CoAg2GeSe4 [Pmn21, No. 31] (AFM ↑↓↑↓) was studied in GGA-PBEsol, where its density of states within about 0.4 eV of the Fermi level equals 0.461 states/eV per atom, its largest spin moment on one atom equals 1.833 μB and its energy relative to the parallel start equals -43.88 meV per Co atom.
Within GGA-PBEsol, Pt6IrMn [I4/mmm, No. 139] (+2.4% (001) biaxial strain, out-of-plane dimension fixed) is found to have a density of states within about 0.4 eV of the Fermi level of 1.105 states/eV per atom, a largest spin moment on one atom of 4.029 μB, an energy relative to the unstrained cell of 29.79 meV/atom and a mean in-plane stress, positive in tension of 12.59 GPa.
Within HISS, FePtCo14 [Amm2] is found to have a density of states within about 0.4 eV of the Fermi level of 0.180 states/eV per atom, a spin polarisation near the Fermi level of 29.13 % and a largest spin moment on one atom of 3.461 μB.
Within vdW-DF-cx, D024 TiPt3 [P63/mmc] (+1.5% biaxial strain in the (10-10) plane) is found to have a density of states within about 0.4 eV of the Fermi level of 0.550 states/eV per atom.
Ni12SnSi3 [P4/mmm] was studied in GGA-PBEsol, where its density of states within about 0.4 eV of the Fermi level equals 0.652 states/eV per atom, its shear modulus (Hill average) equals 106.3 GPa, its Young's modulus (Hill average) equals 275.5 GPa, its elastic constant C11 equals 328.0 GPa, its elastic constant C12 equals 174.6 GPa and its elastic constant C13 equals 173.7 GPa.
SnPd5 [Pmmn, No. 59] (constrained to the Pd5Al lattice) was studied in BLYP, where its density of states within about 0.4 eV of the Fermi level equals 0.660 states/eV per atom.
Within r²SCAN, NiV11 [Immm, No. 71] is found to have a density of states within about 0.4 eV of the Fermi level of 1.181 states/eV per atom, a shear modulus (Hill average) of 47.07 GPa, a Young's modulus (Hill average) of 130.8 GPa, a Poisson's ratio (Hill average) of 0.390, a longitudinal speed of sound in a polycrystal of 6.276 km/s and a transverse speed of sound in a polycrystal of 2.667 km/s.
Within r²SCAN, Zr2VNi4Si4 [Imm2] is found to have a density of states within about 0.4 eV of the Fermi level of 0.477 states/eV per atom, a spin polarisation near the Fermi level of 18.55 % and a largest spin moment on one atom of 1.449 μB.
SnY4PTe2 [P2/m, No. 10] (46% unlike-species pairs, P2/m ordering) was studied in r²SCAN+SOC, where its density of states within about 0.4 eV of the Fermi level equals 0.302 states/eV per atom.
Ni2La3O6 [I4/mmm, No. 139] was studied in GAM, where its density of states within about 0.4 eV of the Fermi level equals 0.609 states/eV per atom.
Within LDA, Al2SnGeP4 [Fmm2, No. 42] is found to have a density of states within about 0.4 eV of the Fermi level of 0.196 states/eV per atom.
Within r²SCAN+D3(BJ)-ATM, NbTe2 [P-6m2, No. 187] (-2% axial strain in the [1-100] direction) is found to have a density of states within about 0.4 eV of the Fermi level of 0.745 states/eV per atom.